| compound | case | theory | remark | result |
|---|---|---|---|---|
| amorphous ZrO2 | reaction Zr-O + HBr → Zr-Br + H-O of one molecule with one Zr-O bond, at one 2.18 Å bond picked as typical, with the attacked Zr bonded to 7 O, and the leaving O to 3 Zr at angles of 102° and 103° to the bond | r2SCAN+rVV10 | barely checked against measurements; a learned potential made the glass; other bonds change too; probably about 0.2 eV too low, to judge by coupled cluster on molecules; the search is unsure in glasses with a metal; the attacked bond doesn't fully break | relative TS energy ΔETS (w.r.t. the gas-phase reactant and guest-free glass) 4.23 eV; energy barrier relative to the most stable pre-reaction complex at the bond 0.16 eV |
| hydroxylated bixbyite Y2O3(111) with 3.1×10¹⁴ cm⁻² bridging OH groups | reaction O-H* + Y(EtCp)3 → O-Y(EtCp)2* + EtCpH (first ligand exchange), 1.94 nm² slab cell | r2SCAN+rVV10 | this method missed its lab check on barriers | transition state energy with respect to the isolated reactants -0.88 eV; ΔE‡_rev (adsorbed products) 0.59 eV |
| pristine monoclinic HfO2(-111) | ligand transfer O* + BBr3 → O-BBr2* + Br*, which hands Br to a top Hf atom (originally bonded to 6 O), lateral cell area of 1.31 nm² | rev-vdW-DF2//r2SCAN+rVV10 | not checked against measurements; a higher saddle may lie on the way; the saddle covers only a later part of the step | TS energy relative to separated reactants -2.50 eV |
| silicon (amorphous, hydrogenated, 10 at.% H, cell formula H12Si108) | reaction Si-H + NH3 → Si-NH2 + H2 of one molecule with one Si-H bond, at a 1.5 Å bond chosen as representative, where the Si under attack has one H neighbor at 1.50 Å and three Si at 2.30, 2.32 and 2.32 Å, and the leaving H is bound to 1 Si | PBE0-D3(BJ) on r2SCAN+rVV10 geometries | barely checked against measurements; a learned potential made the glass; some cells of the glass have a lower form; probably about 0.2 eV too low, to judge by coupled cluster on molecules; the highest of 2 saddles | relative TS energy ΔETS (w.r.t. the gas-phase reactant and guest-free glass) 1.03 eV |
| NH2/NH-terminated a-Si3N4 (4.3 NH2 nm⁻², 4.3 NH nm⁻²) | etch step (*N)2SiF2 + HF(g) + H2O(g) → (*N)SiF3 + *NH + H2O(g) (HF breaking the Si-N back bond, with H2O as the proton's relay; once the site has reacted with 1 HF), Si site, starting coordination 2 F (1.59, 1.60 Å) + 2 N (1.71, 1.73 Å), rupture of the 1.71 Å bond, lateral cell area 1.16 nm² | HSE06-D3(BJ)//r2SCAN+rVV10 | r2SCAN+rVV10 missed its lab check on barriers; its edge-sharing tetrahedra may be unusually reactive; one patch of a glass that a learned potential made; one site of one small amorphous model; the surface is metastable, as it has a lower form | barrier height relative to the separated reactants 0.27 eV; ΔE‡_rev (adsorbed products → TS) 1.50 eV |
| Si(111):F with one F per top Si | etch step (*Si)SiF3 + Br(g) → *Si• + SiBrF3(g) (Br• breaking the last Si-Si back bond; once the site has reacted with 2 F2), lateral cell area of 1.15 nm² | HSE06-D3(BJ)//r2SCAN+rVV10 with a CCSD(T) cluster correction | this method missed its lab check on barriers; an adsorbed atom starts beneath the surface; its electronic state is in doubt; semilocal DFT tends to lower or remove radicals' barriers; without the halogen atom's spin-orbit coupling | TS energy relative to separated reactants 0.48 eV |
| amorphous Si44O66 cell representing SiOₓ at x = 1.5 | reaction Si-O + NH3 → Si-NH2 + H-O of one molecule with one Si-O bond, one Si–O–Si linkage of 157° picked for low TS energy, reacting bond 1.63 Å, with 3 O and 1 Si on the attacked Si and 2 Si on the leaving O | r2SCAN on r2SCAN+rVV10 geometries | barely checked against measurements; the glass is a bond-switching model; probably about 0.2 eV too low, to judge by coupled cluster on molecules; the highest of 2 saddles; a higher saddle may lie on the way | relative TS energy ΔETS (w.r.t. the gas-phase reactant and guest-free glass) 1.10 eV; energy barrier relative to the most stable pre-reaction complex at the bond 1.24 eV |
| α-cristobalite SiO2(101) at a single-silanol coverage of 4.9 groups/nm² | etch step (*O)2(*S)SiF + HF(g) + NH3(g) → (*O)2SiF2 + *SH + NH3(g) (HF breaking the Si-S back bond, with NH3 as the proton's relay; S in place of one of the site's O neighbours), periodic slab with a lateral area of 1.63 nm² | HSE06-D3(BJ)//r2SCAN+rVV10 with a ωB97M-V cluster correction | r2SCAN+rVV10 missed its lab check on barriers | barrier height relative to the separated reactants -0.42 eV; ΔE‡_rev (adsorbed products → TS) 0.46 eV |
| Ge(111):H with one H per top Ge | etch step (*Ge)SiBr3 + Br(g) → *Ge• + SiBr4(g) (Br• breaking the last Si-Ge back bond, from the Si side), lateral cell area of 1.25 nm² | RPBE//r2SCAN+rVV10 | r2SCAN+rVV10 missed its lab check on barriers; a barrierless path may exist; its electronic state is in doubt; semilocal DFT tends to lower or remove radicals' barriers; without the halogen atom's spin-orbit coupling | TS energy relative to separated reactants -0.01 eV |
| InGaZnO4 with an amorphous structure | reaction In-O + H2 → In-H + H-O of one molecule with one In-O bond, lowest value found among bonds of this type | r2SCAN+rVV10 | barely checked against measurements; a learned potential made the glass; probably about 0.2 eV too low, to judge by coupled cluster on molecules; the search is unsure in glasses with a metal; reducing the cations instead may be far more favourable; includes a lasting rearrangement of the glass | relative TS energy ΔETS (w.r.t. the gas-phase reactant and guest-free glass) 0.54 eV |
| Hf2Si2O5N2 with an amorphous structure | reaction Hf-O + NH3 → Hf-NH2 + H-O of one molecule with one Hf-O bond, lowest value found among bonds of this type | PBE0-D3(BJ) on r2SCAN+rVV10 geometries | barely checked against measurements; a learned potential made the glass; probably about 0.2 eV too low, to judge by coupled cluster on molecules; the search is unsure in glasses with a metal; includes a lasting rearrangement of the glass | relative TS energy ΔETS (w.r.t. the gas-phase reactant and guest-free glass) -0.31 eV |
| GeSe with an amorphous structure | reaction Ge-Se + HF → Ge-F + H-Se of one molecule with one Ge-Se bond, site-averaged over 3 representative bonds | r2SCAN+rVV10 | barely checked against measurements; a learned potential made the glass; probably about 0.2 eV too low, to judge by coupled cluster on molecules; many such bonds gave no path; at some sites the attacked bond doesn't fully break | relative TS energy ΔETS (w.r.t. the gas-phase reactant and guest-free glass) 1.07 eV; energy barrier relative to the most stable pre-reaction complex at the bond 1.19 eV |
| Si28B6P4O75 glass (a borophosphosilicate with Si, B and P in the atomic proportions 14:3:2) | reaction Si-O + HCl → Si-Cl + H-O of one molecule with one Si-O bond, lowest value found among bonds of this type | PBE0-D3(BJ) on r2SCAN+rVV10 geometries | barely checked against measurements; the glass is a bond-switching model; probably about 0.2 eV too low, to judge by coupled cluster on molecules; a higher saddle may lie on the way | relative TS energy ΔETS (w.r.t. the gas-phase reactant and guest-free glass) 0.82 eV |
| bare Pt(111) surface | reaction Pt(MeCp)Me3 → C9H15Pt* + H* (dissociative adsorption), 1.07 nm² slab cell | r2SCAN+rVV10 | this method missed its lab check on barriers; its electronic state is in doubt | transition state energy with respect to the isolated reactants -0.76 eV; reverse reaction barrier 1.07 eV |
| hydrogenated amorphous silicon carbide (SiC:H) with 42% H (modelled as Si40C44H60) | reaction Si-Si + H2S → Si-SH + H-Si of one molecule with one Si-Si bond, lowest found in a search over such bonds | rev-vdW-DF2 on r2SCAN+rVV10 geometries | barely checked against measurements; the glass is a bond-switching model; probably about 0.2 eV too low, to judge by coupled cluster on molecules | relative TS energy ΔETS (w.r.t. the gas-phase reactant and guest-free glass) 0.89 eV |
| organosilicate glass (SiCOH) with one methyl group to each Si (modelled as Si22C22O33H66) | reaction Si-CH3 + H2S → Si-SH + CH4 of one molecule with one Si-CH3 bond, at one 1.84 Å bond picked as typical, with the attacked Si bonded to O at 1.62, O at 1.63, O at 1.63 and C at 1.84 Å, and the leaving C to 3 H and 1 Si at angles of 111°, 111° and 111° to the bond | r2SCAN on r2SCAN+rVV10 geometries | barely checked against measurements; the glass is a bond-switching model; probably about 0.2 eV too low, to judge by coupled cluster on molecules | relative TS energy ΔETS (w.r.t. the gas-phase reactant and guest-free glass) 2.58 eV; energy barrier relative to the most stable pre-reaction complex at the bond 2.58 eV |
| Zn2SiO4 with an amorphous structure | reaction Si-O + H2 → Si-H + H-O of one molecule with one Si-O bond, lowest value found among bonds of this type | r2SCAN+rVV10 | barely checked against measurements; a learned potential made the glass; probably about 0.2 eV too low, to judge by coupled cluster on molecules; the search is unsure in glasses with a metal; reducing the cations instead may be far more favourable; a higher saddle may lie on the way | relative TS energy ΔETS (w.r.t. the gas-phase reactant and guest-free glass) 1.16 eV |
| amorphous La2Si2O7 | reaction La-O + H2S → La-SH + H-O of one molecule with one La-O bond, at one 2.43 Å bond picked as typical, with the attacked La bonded to 6 O, and the leaving O to 1 Si and 2 La at angles of 116° and 136° to the bond | rev-vdW-DF2 on r2SCAN+rVV10 geometries | barely checked against measurements; a learned potential made the glass; other bonds change too; probably about 0.2 eV too low, to judge by coupled cluster on molecules; the search is unsure in glasses with a metal; the attacked bond doesn't fully break; a higher saddle may lie on the way | relative TS energy ΔETS (w.r.t. the gas-phase reactant and guest-free glass) 1.54 eV; energy barrier relative to the most stable pre-reaction complex at the bond 0.69 eV |
| borosilicate glass with four B to 15 Si (modelled as Si30B8O72) | reaction B-O + HCl → B-Cl + H-O of one molecule with one B-O bond, at one 1.37 Å bond picked as typical, with the attacked B bonded to 3 O, and the leaving O to 1 B and 1 Si at an angle of 131° to the bond | r2SCAN+rVV10 | barely checked against measurements; the glass is a bond-switching model; probably about 0.2 eV too low, to judge by coupled cluster on molecules; the highest of 2 saddles | relative TS energy ΔETS (w.r.t. the gas-phase reactant and guest-free glass) 0.81 eV; energy barrier relative to the most stable pre-reaction complex at the bond 1.02 eV |
| Zr2Al2O7 with an amorphous structure | reaction Al-O + H2 → Al-H + H-O of one molecule with one Al-O bond, at a 1.83 Å scissile bond chosen as representative, where the attacked aluminum has 5 O ligands and the leaving oxygen binds 2 Al and 1 Zr at 105° and 152° to the bond | r2SCAN+rVV10 | barely checked against measurements; a learned potential made the glass; other bonds change too; probably about 0.2 eV too low, to judge by coupled cluster on molecules; the search is unsure in glasses with a metal | relative TS energy ΔETS (w.r.t. the gas-phase reactant and guest-free glass) 2.06 eV; energy barrier relative to the most stable pre-reaction complex at the bond 1.47 eV |
| ZnSnO3 with an amorphous structure | reaction Sn-O + NH3 → Sn-NH2 + H-O of one molecule with one Sn-O bond, site-averaged over 3 representative bonds | rev-vdW-DF2 on r2SCAN+rVV10 geometries | barely checked against measurements; a learned potential made the glass; probably about 0.2 eV too low, to judge by coupled cluster on molecules; the search is unsure in glasses with a metal; at some sites the attacked bond doesn't fully break; a higher saddle may lie on the way; at some sites the energy may include a settling of the glass; at some sites it includes a lasting rearrangement of the glass | relative TS energy ΔETS (w.r.t. the gas-phase reactant and guest-free glass) 2.56 eV |
| HfSiO4 with an amorphous structure | reaction Hf-O + HBr → Hf-Br + H-O of one molecule with one Hf-O bond, for a single site chosen for its low-energy transition state, bond length 1.99 Å, the Hf under attack bound to 5 O and the departing O to 1 Si and 1 Hf at 109° to that bond | PBE0-D3(BJ) on r2SCAN+rVV10 geometries | barely checked against measurements; a learned potential made the glass; probably about 0.2 eV too low, to judge by coupled cluster on molecules; the search is unsure in glasses with a metal; the attacked bond doesn't fully break | relative TS energy ΔETS (w.r.t. the gas-phase reactant and guest-free glass) -0.22 eV; energy barrier relative to the most stable pre-reaction complex at the bond 0.32 eV |
| As2Se3 with an amorphous structure | reaction Se-Se + HCl → Se-Cl + H-Se of one molecule with one Se-Se bond, lowest value found among bonds of this type | r2SCAN+rVV10 | barely checked against measurements; a learned potential made the glass; probably about 0.2 eV too low, to judge by coupled cluster on molecules | relative TS energy ΔETS (w.r.t. the gas-phase reactant and guest-free glass) 0.68 eV |
| porous organosilicate glass (SiCOH) with two methyl groups to three Si (modelled as Si27C18O45H54) | reaction Si-CH3 + H2S → Si-SH + CH4 of one molecule with one Si-CH3 bond, at one 1.84 Å bond picked for a low transition state, with the attacked Si bonded to 3 O and 1 C, and the leaving C to 3 H and 1 Si at angles of 111°, 111° and 112° to the bond | r2SCAN+rVV10 | barely checked against measurements; the glass is a bond-switching model; probably about 0.2 eV too low, to judge by coupled cluster on molecules | relative TS energy ΔETS (w.r.t. the gas-phase reactant and guest-free glass) 2.05 eV; energy barrier relative to the most stable pre-reaction complex at the bond 2.38 eV |
| amorphous TiSi2O6 | reaction Si-O + NH3 → Si-NH2 + H-O of one molecule with one Si-O bond, at one 1.61 Å bond picked for a low product, with the attacked Si bonded to 4 O, and the leaving O to 1 Si and 1 Ti at an angle of 159° to the bond | PBE0-D3(BJ) on r2SCAN+rVV10 geometries | barely checked against measurements; a learned potential made the glass; other bonds change too; probably about 0.2 eV too low, to judge by coupled cluster on molecules; the search is unsure in glasses with a metal; the highest of 3 saddles; includes a lasting rearrangement of the glass | relative TS energy ΔETS (w.r.t. the gas-phase reactant and guest-free glass) 0.04 eV |
| SiN:H (Si-rich, amorphous, H content 13 at.%, model Si52N56H16) | reaction Si-H + NH3 → Si-NH2 + H2 of one molecule with one Si-H bond, at one 1.48 Å bond picked as typical, with the attacked Si bonded to H at 1.48, N at 1.75, N at 1.77 and Si at 2.41 Å, and the leaving H to 1 Si | PBE0-D3(BJ) on r2SCAN+rVV10 geometries | barely checked against measurements; the glass is a bond-switching model; probably about 0.2 eV too low, to judge by coupled cluster on molecules | relative TS energy ΔETS (w.r.t. the gas-phase reactant and guest-free glass) 1.40 eV |
| methylated silica glass (SiCOH) with three Si atoms per methyl group (simulation cell Si30C10O55H30) | reaction Si-O + CH3OH → Si-OCH3 + H-O of one molecule with one Si-O bond, one site selected for low final-state energy, d(Si–O) = 1.63 Å, ∠Si–O–Si = 151°, attacked Si with 3 O and 1 C neighbors, leaving O with 2 Si | rev-vdW-DF2 on r2SCAN+rVV10 geometries | barely checked against measurements; the glass is a bond-switching model; probably about 0.2 eV too low, to judge by coupled cluster on molecules | relative TS energy ΔETS (w.r.t. the gas-phase reactant and guest-free glass) 0.89 eV; energy barrier relative to the most stable pre-reaction complex at the bond 0.97 eV |
| θ-TaN(0001), with a full layer of NH in the places of the next N | reaction N-Ta(NtBu)(NEt2)2* + NH2 → N-Ta(NtBu)(NEt2)(NEtCHMe)* + NH3 (hydrogen abstraction by a radical; following N-H* + Ta(NtBu)(NEt2)3 → N-Ta(NtBu)(NEt2)2* + HNEt2; the grafted Ta is bonded to one N of the surface), 0.89 nm² slab cell | rev-vdW-DF2//r2SCAN+rVV10 | not checked against measurements; a structure isn't fully relaxed; its electronic state is in doubt | transition state energy with respect to the isolated reactants -0.36 eV |
| a-C:H (36 at.% H, C96H54) | reaction C=C + HBr → C(Br)-CH of one molecule with one C=C bond, lowest value found among bonds of this type | PBE0-D3(BJ) on r2SCAN+rVV10 geometries | barely checked against measurements; the glass is a bond-switching model; probably about 0.2 eV too low, to judge by coupled cluster on molecules | relative TS energy ΔETS (w.r.t. the gas-phase reactant and guest-free glass) 0.42 eV |
| amorphous SiOCN with 11% H (modelled as Si40O40N18C10H14) | reaction Si-C + HCl → Si-Cl + H-C of one molecule with one Si-C bond, at one 2.02 Å bond picked as typical, with the attacked Si bonded to 2 O and 2 C, and the leaving C to 4 Si at angles of 100°, 110° and 122° to the bond | r2SCAN+rVV10 | barely checked against measurements; the glass is a bond-switching model; other bonds change too; probably about 0.2 eV too low, to judge by coupled cluster on molecules; the highest of 2 saddles | relative TS energy ΔETS (w.r.t. the gas-phase reactant and guest-free glass) 1.73 eV; energy barrier relative to the most stable pre-reaction complex at the bond 2.16 eV |
| Si0.5Ge0.5(100)-(2×1), with one Cl on each dimer atom | etch step (*Ge)(*Si)GeCl2 + Cl(g) → (*Si)GeCl3 + *Ge• (Cl• breaking the Ge-Ge back bond; once the site has reacted with 1 Cl2), at a site where one Ge atom starts bonded to Cl at 2.18, Cl at 2.27, Si at 2.44, Ge at 2.53 Å, 1.22 nm² cell | r2SCAN+rVV10 | this method missed its lab check on barriers; includes the strain of a crowded layer; one random arrangement of the alloy; semilocal DFT tends to lower or remove radicals' barriers; the saddle may be that of another motion; without the halogen atom's spin-orbit coupling | TS energy relative to separated reactants -0.31 eV |
| a-SiO2 with OH:Si = 1:6 (Si36O75H6 cell) | reaction Si-O + HBr → Si-Br + H-O of one molecule with one Si-O bond, site selected as typical, Si–O distance 1.59 Å, first shell of 4 O for the attacked Si and 2 Si for the leaving O, Si–O–Si = 172° | PBE0-D3(BJ) on r2SCAN+rVV10 geometries | barely checked against measurements; the glass is a bond-switching model; probably about 0.2 eV too low, to judge by coupled cluster on molecules; the attacked bond doesn't fully break | relative TS energy ΔETS (w.r.t. the gas-phase reactant and guest-free glass) 1.61 eV; energy barrier relative to the most stable pre-reaction complex at the bond 1.13 eV |